Computed values

Compound, Space group, Case, Theory, Remark, Result
CoAl, "Pm-3m, No. 221", "Br bound to the Al vacancy, Br coordinated by 8 Co and 6 Al, vacancy formation energy included, Br from HBr releasing H2, removed Al referenced to elemental Al", DFT-r2SCAN, "not checked against measurements; run without spin, though r2SCAN would give the crystal moments", heat of solution without zero-point correction 6.72 eV; heat of solution with zero-point correction 6.71 eV
"adsorbed CoCl on CoSi(100) (mixed Co/Si termination, I precoverage 5.1 nm⁻²)", -, 1.17 nm² surface supercell, rev-vdW-DF2, the search may have missed a lower arrangement of the layer, Bader net charge Q_ads -0.47 e; work-function difference between the surface with and without the adsorbate -0.11 eV; harmonic ν_max of the adsorbate 270 cm⁻¹
amorphous In-Ga oxide (In:Ga = 3:1), -, "O atom (bonded to 2 In and 1 Ga at 1.80 to 2.34 Å), defect-free, quenched sample 5", DFT-r2SCAN, "such values missed their lab check; a learned potential made the glass; the sign means little, as η is near 1", ¹⁷O C_Q 3.44 MHz; electric-field-gradient (EFG) asymmetry η 0.96
insertion reaction Si(CH3)4 + GeH2 → CH3GeH2Si(CH3)2CH3 in the gas phase, -, -, transition-state theory with Eckart tunneling on r2SCAN-D4//ωB97X-D3(BJ), the same calculation in ωB97M-V missed its lab check on rates; may be far slower at low pressure, log10 k_HPL at 100 °C (k in cm³/molecule/s) -20.6; log10 k_HPL at 200 °C (k in cm³/molecule/s) -19.2; log10 k_HPL at 300 °C (k in cm³/molecule/s) -18.2; log10 k_HPL at 400 °C (k in cm³/molecule/s) -17.5
bare Ir(111), -, "band of the antisymmetric Ge-H stretch of GeH3 bonded to Ir (one mode per cell) at the reacting site after the step GeH4 → GeH3* + H*, 1.0 nm² cell", r2SCAN+rVV10, such values missed their lab check in r2SCAN+rVV10; the product may have lower forms, harm. freq. 2102 cm⁻¹; anharmonic frequency (Morse estimate) 2021 cm⁻¹; vibrational wavenumber in the harmonic approximation with hydrogen exchanged for deuterium 1499 cm⁻¹
complex of AlH(CH3)2 with atomic bromine that precedes the gas-phase abstraction yielding AlH(CH2)(CH3) and HBr, -, total electron spin 1/2, r2SCAN-D4//ωB97X-D3(BJ), not checked against measurements, enthalpy relative to the separated reactants at 298 K -154.1 kJ mol⁻¹
Ta2AlC, "P63/mmc, No. 194", "vacancy-mediated Li diffusion, on the Al sublattice, in a pair with one Al vacancy", DFT-r2SCAN, this method missed its lab check; diffusion in real samples may be far faster, Q with thermal equilibrium vacancies (relative to bulk Al) 3.95 eV
extra gallium atom in amorphous SiOₓ where x = 1.75, -, "charge state +1, averaged over cells", DFT-r2SCAN, the glass is a bond-switching model, total magnetization at the starting point of the migration path 0.0 μ_B; minimum Ga–neighbour separation at the beginning of the migration path 2.46 Å; lattice strain energy of the amorphous network before the migration jump 0.34 eV
La_Ti substitution in amorphous HfO2 and amorphous SiO2 stacked between TiN(001) electrodes with 1.7 more O atoms per nm², -, "z = 0.6 Å from the electrode's outer plane, interface 1 (with amorphous HfO2), 5 N + 1 O coordination, 8.6×10¹³ cm⁻²", DFT-r2SCAN, one site in one model; not checked against measurements, "formation energy at the electrode Fermi level, referenced to dhcp La and hcp Ti 3.04 eV"
N diffusion into the Ru(10-11) surface, -, "nitrogen at 1.5 atoms per nm², moving from its lowest energy minimum at depths up to 2.15 Å to its lowest at depths of 2.15 to 4.3 Å", RPBE on rescaled rev-vdW-DF2 geometries, the same calculation in rev-vdW-DF2 missed its lab check, "Ea (overall, without ZPE) 1.77 eV"
c-BN, -, "Si-for-B substitution adjacent to a N monovacancy, charge -1, spin 1/2, about C1 symmetry, nucleus: B with 3 N at 1.54 to 1.61 Å and 1 Si at 2.02 Å, 2.7 Å from the atom with the most spin", r2SCAN on HSE06 geometries, -, nuclear quadrupole coupling constant of ¹¹B -2.07 MHz; N↑ − N↓ in the atom's Voronoi cell 0.092 electrons
interstitial H in amorphous In2O3 (in cells of 150 atoms), -, "q = -1, hydroxyl site: O coordinated by In (2.21 Å), In (2.23 Å), In (2.41 Å), next O 2.24 Å away from H", DFT-r2SCAN, a learned potential made the glass; this method's wavenumbers just missed their lab check, harmonic O–H stretch wavenumber 3621 cm⁻¹; O–H bond distance 0.973 Å; net atomic charge of H from Bader analysis 0.56 e
baddeleyite-type HfO2, -, "Mg-for-Hf substitution adjacent to a W-for-Hf substitution, charge +1, spin 1/2, about C1 symmetry, nucleus: W with 7 O at 1.80 to 2.24 Å, part of the defect, 3.7 Å from the atom with the most spin", r2SCAN on HSE06 geometries, transition-metal guests' couplings missed their lab check; this charge is never the stable one; the isotropic part lacks core polarization; in a test radical the isotropic part was over 25% off the all-electron value, b(¹⁸³W) (hyperfine tensor with A∥ = a + 2b) 0.03 MHz
surface reaction BHCl2_ads → BHCl_ads + Cl_ads on single-crystal Rh(100), -, -, RPBE//rev-vdW-DF2, not checked against measurements, "reaction energy E_rxn, non-interacting separate adsorbates -0.31 eV"
pristine Al(111), -, "ordered monolayer of the carboxylic acid C12H22O2 (R-COOH → RCOO* + ½ H2, R = undec-10-enyl), molecular coverage 4.84 nm⁻², 1 per periodic cell", rev-vdW-DF2, -, n(gauche) for the tail bonds 0 per cell; mean molecule–substrate bond count 2 per molecule; mean d(O_mol–Al_surf) 1.93 Å
"O-deficient, Sr-doped monoclinic Hf0.5Zr0.5O2 (P21/c), 3.12% of cation sites holding Sr and 1.56% of O sites empty for charge neutrality", -, "epitaxially strained to the (001) plane of the polar phase at +1% biaxial strain, in its own lowest-energy orientation, single Zr16Hf15SrO63 SQS", DFT-r2SCAN, not checked against measurements, energy above the polar Pca2_1 film -37.3 meV per formula unit